{"compound": "HfMoAl", "space_group": "Amm2", "method": "DFT-r2SCAN", "ratio of the second-largest to the largest principal plasma energy": 0.98, "solar absorption efficiency of a flat surface [%]": 39, "luminous transmittance in daylight (200 nm film) [%]": 0.00, "LSPR quality factor −ε′/ε″ (λ = 555 nm)": 0.12, "reflectance at 555 nm [%]": 58, "polarised reflectance contrast ΔR at 555 nm [points]": 1}
{"compound": "Sr₂AgIn₃", "space_group": "P3m1", "method": "DFT-r2SCAN", "ratio of the second-largest to the largest principal plasma energy": 0.87, "solar absorption efficiency of a flat surface [%]": 41, "luminous transmittance in daylight (10 nm film) [%]": 25, "LSPR quality factor −ε′/ε″ (λ = 633 nm)": 0.10, "reflectance at 633 nm [%]": 61, "polarised reflectance contrast ΔR at 633 nm [points]": 4}
{"compound": "YCo₉Si₄", "space_group": "I4/mcm", "method": "DFT-r2SCAN", "ratio of the second-largest to the largest principal plasma energy": 0.84, "solar absorption efficiency of a flat surface [%]": 41, "luminous transmittance in daylight (200 nm film) [%]": 0.00, "LSPR quality factor −ε′/ε″ (λ = 555 nm)": 0.12, "reflectance at 555 nm [%]": 53, "polarised reflectance contrast ΔR at 555 nm [points]": 4}
{"compound": "Y₄TeS₂", "space_group": "R-3m", "method": "r2SCAN+rVV10", "ratio of the second-largest to the largest principal plasma energy": 1, "solar absorption efficiency of a flat surface [%]": 50, "luminous transmittance in daylight (10 nm film) [%]": 44, "LSPR quality factor −ε′/ε″ (λ = 633 nm)": 0.12, "reflectance at 633 nm [%]": 50, "polarised reflectance contrast ΔR at 633 nm [points]": 3}
{"compound": "La4Te3S", "space_group": "Pm-3m", "method": "r2SCAN+rVV10", "ratio of the second-largest to the largest principal plasma energy": 1, "solar absorption efficiency of a flat surface [%]": 50, "luminous transmittance in daylight (10 nm film) [%]": 70, "LSPR quality factor −ε′/ε″ (λ = 633 nm)": 0.01, "reflectance at 633 nm [%]": 28, "polarised reflectance contrast ΔR at 633 nm [points]": 0}
{"compound": "Sc₄GeTe₃", "space_group": "P2/c", "method": "DFT-r2SCAN", "ratio of the second-largest to the largest principal plasma energy": 0.77, "solar absorption efficiency of a flat surface [%]": 62, "luminous transmittance in daylight (10 nm film) [%]": 39, "LSPR quality factor −ε′/ε″ (λ = 633 nm)": 0.00, "reflectance at 633 nm [%]": 37, "polarised reflectance contrast ΔR at 633 nm [points]": 3}
{"compound": "NdNiGe₂", "space_group": "Cmcm", "method": "DFT-r2SCAN", "ratio of the second-largest to the largest principal plasma energy": 0.97, "solar absorption efficiency of a flat surface [%]": 46, "luminous transmittance in daylight (10 nm film) [%]": 28, "LSPR quality factor −ε′/ε″ (λ = 633 nm)": 0.00, "reflectance at 633 nm [%]": 49, "polarised reflectance contrast ΔR at 633 nm [points]": 6}
{"compound": "Pt₂Cu₃", "space_group": "R-3m", "method": "DFT-r2SCAN", "ratio of the second-largest to the largest principal plasma energy": 1, "solar absorption efficiency of a flat surface [%]": 27, "luminous transmittance in daylight (10 nm film) [%]": 27, "LSPR quality factor −ε′/ε″ (λ = 633 nm)": 0.96, "reflectance at 633 nm [%]": 72, "polarised reflectance contrast ΔR at 633 nm [points]": 0}
{"compound": "NbW₄Si₁₀", "space_group": "I4/mmm", "method": "DFT-r2SCAN", "ratio of the second-largest to the largest principal plasma energy": 1, "solar absorption efficiency of a flat surface [%]": 55, "luminous transmittance in daylight (200 nm film) [%]": 0.00, "LSPR quality factor −ε′/ε″ (λ = 555 nm)": 0.00, "reflectance at 555 nm [%]": 47, "polarised reflectance contrast ΔR at 555 nm [points]": 10}
{"compound": "LaCr₂Si₂C", "space_group": "P4/mmm", "method": "DFT-r2SCAN", "ratio of the second-largest to the largest principal plasma energy": 1, "solar absorption efficiency of a flat surface [%]": 48, "luminous transmittance in daylight (200 nm film) [%]": 0.00, "LSPR quality factor −ε′/ε″ (λ = 555 nm)": 0.00, "reflectance at 555 nm [%]": 48, "polarised reflectance contrast ΔR at 555 nm [points]": 2}
{"compound": "Ba₃Al₅", "space_group": "P6₃/mmc", "method": "DFT-r2SCAN", "ratio of the second-largest to the largest principal plasma energy": 0.85, "solar absorption efficiency of a flat surface [%]": 46, "luminous transmittance in daylight (10 nm film) [%]": 25, "LSPR quality factor −ε′/ε″ (λ = 800 nm)": 0.00, "reflectance at 800 nm [%]": 52, "polarised reflectance contrast ΔR at 800 nm [points]": 1}
{"compound": "ordered NbW₀.₅Mo₀.₅", "space_group": "Fm-3m", "method": "DFT-r2SCAN", "ratio of the second-largest to the largest principal plasma energy": 1, "solar absorption efficiency of a flat surface [%]": 32, "luminous transmittance in daylight (200 nm film) [%]": 0.00, "LSPR quality factor −ε′/ε″ (λ = 555 nm)": 0.00, "reflectance at 555 nm [%]": 53, "polarised reflectance contrast ΔR at 555 nm [points]": 0}
{"compound": "Ni₄Al₃Ge", "space_group": "R-3m", "method": "DFT-r2SCAN", "ratio of the second-largest to the largest principal plasma energy": 1, "solar absorption efficiency of a flat surface [%]": 40, "luminous transmittance in daylight (10 nm film) [%]": 27.9, "LSPR quality factor −ε′/ε″ (λ = 555 nm)": 0.00, "reflectance at 555 nm [%]": 47, "polarised reflectance contrast ΔR at 555 nm [points]": 2}
{"compound": "ScPdGe", "space_group": "P-62m", "method": "r2SCAN+rVV10", "ratio of the second-largest to the largest principal plasma energy": 0.65, "solar absorption efficiency of a flat surface [%]": 50, "luminous transmittance in daylight (10 nm film) [%]": 30, "LSPR quality factor −ε′/ε″ (λ = 633 nm)": 0.00, "reflectance at 633 nm [%]": 48, "polarised reflectance contrast ΔR at 633 nm [points]": 6}
{"compound": "Pd₅SbP", "space_group": "P4/mmm", "method": "DFT-r2SCAN", "ratio of the second-largest to the largest principal plasma energy": 1, "solar absorption efficiency of a flat surface [%]": 42, "luminous transmittance in daylight (10 nm film) [%]": 24, "LSPR quality factor −ε′/ε″ (λ = 633 nm)": 0.00, "reflectance at 633 nm [%]": 52, "polarised reflectance contrast ΔR at 633 nm [points]": 0}
{"compound": "Hf5Ge3", "space_group": "P63/mcm", "method": "DFT-r2SCAN", "ratio of the second-largest to the largest principal plasma energy": 0.66, "solar absorption efficiency of a flat surface [%]": 48, "luminous transmittance in daylight (10 nm film) [%]": 21, "LSPR quality factor −ε′/ε″ (λ = 633 nm)": 0.00, "reflectance at 633 nm [%]": 49, "polarised reflectance contrast ΔR at 633 nm [points]": 3}
{"compound": "CaCu₂Ga₂", "space_group": "P4/nmm", "method": "DFT-r2SCAN", "ratio of the second-largest to the largest principal plasma energy": 1, "solar absorption efficiency of a flat surface [%]": 25, "luminous transmittance in daylight (10 nm film) [%]": 32, "LSPR quality factor −ε′/ε″ (λ = 633 nm)": 1.08, "reflectance at 633 nm [%]": 75, "polarised reflectance contrast ΔR at 633 nm [points]": 2}
{"compound": "Ag₃SbTe₄", "space_group": "C2/m", "method": "r2SCAN+rVV10", "ratio of the second-largest to the largest principal plasma energy": 0.86, "solar absorption efficiency of a flat surface [%]": 40, "luminous transmittance in daylight (10 nm film) [%]": 18, "LSPR quality factor −ε′/ε″ (λ = 633 nm)": 0.00, "reflectance at 633 nm [%]": 54, "polarised reflectance contrast ΔR at 633 nm [points]": 4}
{"compound": "ThCu2Si2", "space_group": "I4/mmm", "method": "DFT-r2SCAN", "ratio of the second-largest to the largest principal plasma energy": 1, "solar absorption efficiency of a flat surface [%]": 46, "luminous transmittance in daylight (10 nm film) [%]": 21, "LSPR quality factor −ε′/ε″ (λ = 633 nm)": 0.00, "reflectance at 633 nm [%]": 49, "polarised reflectance contrast ΔR at 633 nm [points]": 13}
{"compound": "NdGeSi", "space_group": "Imma", "method": "DFT-r2SCAN", "ratio of the second-largest to the largest principal plasma energy": 0.78, "solar absorption efficiency of a flat surface [%]": 36, "luminous transmittance in daylight (10 nm film) [%]": 24, "LSPR quality factor −ε′/ε″ (λ = 633 nm)": 0.36, "reflectance at 633 nm [%]": 60, "polarised reflectance contrast ΔR at 633 nm [points]": 19}
{"compound": "BaPdIn₂", "space_group": "Cmcm", "method": "r2SCAN+rVV10", "ratio of the second-largest to the largest principal plasma energy": 0.93, "solar absorption efficiency of a flat surface [%]": 41, "luminous transmittance in daylight (10 nm film) [%]": 32, "LSPR quality factor −ε′/ε″ (λ = 633 nm)": 0.20, "reflectance at 633 nm [%]": 51, "polarised reflectance contrast ΔR at 633 nm [points]": 16}
{"compound": "PrTc₄Si₂", "space_group": "Cmmm", "method": "DFT-r2SCAN", "ratio of the second-largest to the largest principal plasma energy": 0.92, "solar absorption efficiency of a flat surface [%]": 46, "luminous transmittance in daylight (10 nm film) [%]": 20, "LSPR quality factor −ε′/ε″ (λ = 633 nm)": 0.00, "reflectance at 633 nm [%]": 50, "polarised reflectance contrast ΔR at 633 nm [points]": 9}
{"compound": "Ni₅Ge₃", "space_group": "C2/c", "method": "DFT-r2SCAN", "ratio of the second-largest to the largest principal plasma energy": 0.99, "solar absorption efficiency of a flat surface [%]": 42, "luminous transmittance in daylight (10 nm film) [%]": 36, "LSPR quality factor −ε′/ε″ (λ = 250 nm)": 0.00, "reflectance at 250 nm [%]": 46, "polarised reflectance contrast ΔR at 250 nm [points]": 1}
{"compound": "Hf₂Ti₂C₃", "space_group": "C2/m", "method": "r2SCAN+rVV10", "ratio of the second-largest to the largest principal plasma energy": 0.78, "solar absorption efficiency of a flat surface [%]": 53, "luminous transmittance in daylight (10 nm film) [%]": 31, "LSPR quality factor −ε′/ε″ (λ = 633 nm)": 0.00, "reflectance at 633 nm [%]": 43, "polarised reflectance contrast ΔR at 633 nm [points]": 6}
{"compound": "SrLa₃Te₄", "space_group": "Cmmm", "method": "r2SCAN+rVV10", "ratio of the second-largest to the largest principal plasma energy": 0.88, "solar absorption efficiency of a flat surface [%]": 59, "LSPR quality factor −ε′/ε″ (λ = 300 nm)": 0.00}
{"compound": "TiSb₂", "space_group": "I4/mcm", "method": "DFT-r2SCAN", "ratio of the second-largest to the largest principal plasma energy": 0.91, "solar absorption efficiency of a flat surface [%]": 45, "luminous transmittance in daylight (10 nm film) [%]": 16, "LSPR quality factor −ε′/ε″ (λ = 633 nm)": 0.00, "reflectance at 633 nm [%]": 58, "polarised reflectance contrast ΔR at 633 nm [points]": 9}
{"compound": "Ta8W", "space_group": "I4/mmm", "method": "r2SCAN+rVV10", "ratio of the second-largest to the largest principal plasma energy": 0.77, "solar absorption efficiency of a flat surface [%]": 33, "luminous transmittance in daylight (10 nm film) [%]": 37, "LSPR quality factor −ε′/ε″ (λ = 1064 nm)": 3.47, "reflectance at 1064 nm [%]": 92, "polarised reflectance contrast ΔR at 1064 nm [points]": 1}
{"compound": "Mg₄Ni", "space_group": "I4/m", "method": "r2SCAN+rVV10", "ratio of the second-largest to the largest principal plasma energy": 1, "solar absorption efficiency of a flat surface [%]": 28, "luminous transmittance in daylight (10 nm film) [%]": 14, "LSPR quality factor −ε′/ε″ (λ = 633 nm)": 0.29, "reflectance at 633 nm [%]": 67, "polarised reflectance contrast ΔR at 633 nm [points]": 4}
{"compound": "Sc₃Bi₂Se", "space_group": "P-3m1", "method": "DFT-r2SCAN", "ratio of the second-largest to the largest principal plasma energy": 1, "solar absorption efficiency of a flat surface [%]": 55, "luminous transmittance in daylight (10 nm film) [%]": 32, "LSPR quality factor −ε′/ε″ (λ = 633 nm)": 0.00, "reflectance at 633 nm [%]": 45, "polarised reflectance contrast ΔR at 633 nm [points]": 4}
{"compound": "Zr3Cu4Si2", "space_group": "P-62m", "method": "DFT-r2SCAN", "ratio of the second-largest to the largest principal plasma energy": 0.87, "solar absorption efficiency of a flat surface [%]": 47, "luminous transmittance in daylight (10 nm film) [%]": 19, "LSPR quality factor −ε′/ε″ (λ = 633 nm)": 0.00, "reflectance at 633 nm [%]": 53, "polarised reflectance contrast ΔR at 633 nm [points]": 5}
{"compound": "Mo₃Al₂GeSi₃", "space_group": "I4mm", "method": "r2SCAN+rVV10", "ratio of the second-largest to the largest principal plasma energy": 1, "solar absorption efficiency of a flat surface [%]": 55, "luminous transmittance in daylight (10 nm film) [%]": 30, "LSPR quality factor −ε′/ε″ (λ = 633 nm)": 0.00, "reflectance at 633 nm [%]": 43, "polarised reflectance contrast ΔR at 633 nm [points]": 10}
{"compound": "Y₄HgTe₃", "space_group": "Cmmm", "method": "r2SCAN+rVV10", "ratio of the second-largest to the largest principal plasma energy": 0.95, "solar absorption efficiency of a flat surface [%]": 57, "luminous transmittance in daylight (10 nm film) [%]": 50, "LSPR quality factor −ε′/ε″ (λ = 633 nm)": 0.00, "reflectance at 633 nm [%]": 38, "polarised reflectance contrast ΔR at 633 nm [points]": 4}